First-principles data

intermetallic LiZrPtIn (No. 216), +2% biaxial strain in the (001) plane / PBEsol / total energy per atom referenced to zero strain: 7.146 meV/atom / half-trace of the in-plane stress tensor (compression negative): 3.432 GPa
Cu2CdSnTe4 (I-42m), +0.8% uniaxial strain along [001] / r²SCAN+rVV10 / total energy per atom referenced to zero strain: 0.216 meV/atom / uniaxial normal stress (compression negative): 0.293 GPa
Pt3Au2 (R-3m), +3% shear strain between [11-20] and [0001] / EAM (force field) / total energy per atom referenced to zero strain: 1.989 meV/atom / shear stress σs: 1.204 GPa
intermetallic MnCo2Sn3 (No. 65), +1% biaxial strain in the (100) plane / PET-OMat-S (machine-learned potential) / total energy per atom referenced to zero strain: 2.412 meV/atom / half-trace of the in-plane stress tensor (compression negative): 2.108 GPa
Cd4Hg2S3TeSe2 (No. 8), -3.6% biaxial strain in the (001) plane, other dimensions held / PBEsol / total energy per atom referenced to zero strain: 28.09 meV/atom / half-trace of the in-plane stress tensor (compression negative): -4.865 GPa
Si5C3 (No. 160), +2% uniaxial strain along [0001] / non-SCC DFTB (tight binding) (remark: doubtful: it relaxed to a cell whose proportions differ from the given one's by over 8%) / total energy per atom referenced to zero strain: 6.338 meV/atom / uniaxial normal stress (compression negative): 6.743 GPa
Te4As3PI4 (P3m1), +2.4% uniaxial strain along [1-100], other dimensions held / rVV10 / total energy per atom referenced to zero strain: 3.629 meV/atom / uniaxial normal stress (compression negative): 1.454 GPa
γ′-Ni3Al (No. 221), +0.8% biaxial strain in the (001) plane / MACE-MPA-0 (machine-learned potential) / total energy per atom referenced to zero strain: 0.630 meV/atom / half-trace of the in-plane stress tensor (compression negative): 1.095 GPa
3R β-CuCNS, -1% uniaxial strain along [11-20] / PBEsol / total energy per atom referenced to zero strain: 0.214 meV/atom / uniaxial normal stress (compression negative): -0.398 GPa
CsKNaSb (P-3m1), -1.5% uniaxial strain along [11-20] / r2SCAN / total energy per atom referenced to zero strain: 0.739 meV/atom / uniaxial normal stress (compression negative): -0.382 GPa
beryllium zinc selenide BeZnSe2 (No. 115), -2% uniaxial strain along [001] / CHGNet 0.3.0 (machine-learned potential) / total energy per atom referenced to zero strain: 1.267 meV/atom / uniaxial normal stress (compression negative): -0.920 GPa
vanadium lead oxide VPbO2 (No. 166), +2% uniaxial strain along [1-100] / PBEsol (remark: doubtful) / total energy per atom referenced to zero strain: -2.978 meV/atom
Sr2ScO3Cl (No. 129), +1.5% uniaxial strain along [110] / r2SCAN / total energy per atom referenced to zero strain: 1.919 meV/atom / uniaxial normal stress (compression negative): 2.427 GPa
ordered In0.75Al0.25Sb0.5As0.5 (No. 160), +2.4% biaxial strain in the (0001) plane, other dimensions held / MACE-MPA-0 (machine-learned potential) / total energy per atom referenced to zero strain: 11.36 meV/atom / half-trace of the in-plane stress tensor (compression negative): 2.337 GPa
Pd4Ni (I4/mmm), -2% uniaxial strain along [110] / MACE-MPA-0 (machine-learned potential) / total energy per atom referenced to zero strain: 1.614 meV/atom / uniaxial normal stress (compression negative): -1.713 GPa
magnesium calcium fluoride MgCa2F6 (No. 162), +1.5% uniaxial strain along [0001] / PBEsol / total energy per atom referenced to zero strain: 0.465 meV/atom / uniaxial normal stress (compression negative): 0.749 GPa
monoclinic In2Ge2O7, +2.4% shear strain between [100] and [010] / PBEsol / total energy per atom referenced to zero strain: 1.120 meV/atom / shear stress σs: 1.148 GPa
ScVO4 (P2/c), -2.4% uniaxial strain along [010] / PET-MAD-S 1.6+D3(BJ) (machine-learned potential) / total energy per atom referenced to zero strain: 2.768 meV/atom / uniaxial normal stress (compression negative): -3.806 GPa
Cs5H3F2 (C2/m), +2.4% biaxial strain in the (001) plane / r2SCAN / total energy per atom referenced to zero strain: 2.930 meV/atom / half-trace of the in-plane stress tensor (compression negative): 0.636 GPa
In2Al2N3P (No. 8), +1.5% uniaxial strain along [001], other dimensions held / r²SCAN+D3(BJ)-ATM / total energy per atom referenced to zero strain: 2.336 meV/atom / uniaxial normal stress (compression negative): 3.286 GPa
K2ThCu2S4 (C2/m), +1.5% biaxial strain in the (100) plane / PBEsol / total energy per atom referenced to zero strain: 2.576 meV/atom / half-trace of the in-plane stress tensor (compression negative): 1.188 GPa
ordered WS0.75Se1.25 (No. 156), +1.2% biaxial strain in the (0001) plane / GFN1-xTB (tight binding) (remark: doubtful: it relaxed to a cell whose proportions differ from the given one's by over 8%) / total energy per atom referenced to zero strain: 3.419 meV/atom / half-trace of the in-plane stress tensor (compression negative): 2.485 GPa
K2HOCl (No. 11), +2% uniaxial strain along [001], other dimensions held / r2SCAN / total energy per atom referenced to zero strain: 1.023 meV/atom / uniaxial normal stress (compression negative): 0.774 GPa
Lu2BiAsO8 (C2), +1.2% biaxial strain in the (001) plane / PET-OMat-S (machine-learned potential) (remark: doubtful: the cells may differ in a second way, such as a distortion that only some of them made, so their differences needn't come from the stated change) / total energy per atom referenced to zero strain: 1.508 meV/atom / half-trace of the in-plane stress tensor (compression negative): 0.783 GPa
ordered Sn0.5Ge0.5 (No. 166), +2% biaxial strain in the (0001) plane / GFN1-xTB (tight binding) / total energy per atom referenced to zero strain: 5.447 meV/atom / half-trace of the in-plane stress tensor (compression negative): 1.478 GPa
Bi4SOSe2Cl4 (Cm), +4.5% uniaxial strain along [001], other dimensions held / rVV10 / total energy per atom referenced to zero strain: 5.321 meV/atom / uniaxial normal stress (compression negative): 1.193 GPa
BeO (P42/mnm), +2% biaxial strain in the (110) plane / Tersoff (force field) / total energy per atom referenced to zero strain: 7.735 meV/atom / half-trace of the in-plane stress tensor (compression negative): 7.262 GPa
L21 TiCu2Al, -1.5% uniaxial strain along [110] / PET-OMat-S (machine-learned potential) / total energy per atom referenced to zero strain: 1.381 meV/atom / uniaxial normal stress (compression negative): -2.107 GPa
CuBS2 (No. 122), +2.25% biaxial strain in the (100) plane / r2SCAN / total energy per atom referenced to zero strain: 8.145 meV/atom / half-trace of the in-plane stress tensor (compression negative): 4.050 GPa
cesium silver tin chloride CsAgSnCl6 (No. 149), +4.5% shear strain between [11-20] and [1-100] / PET-MAD-S 1.6 (machine-learned potential) / total energy per atom referenced to zero strain: 0.723 meV/atom / shear stress σs: 0.145 GPa
CsRb3K2As2 (P3m1), +1% uniaxial strain along [0001] / SevenNet-0 (machine-learned potential) / total energy per atom referenced to zero strain: 0.179 meV/atom / uniaxial normal stress (compression negative): 0.124 GPa
Sr2CuInO3S (No. 129), +1.6% biaxial strain in the (001) plane / PBEsol / total energy per atom referenced to zero strain: 4.389 meV/atom / half-trace of the in-plane stress tensor (compression negative): 2.709 GPa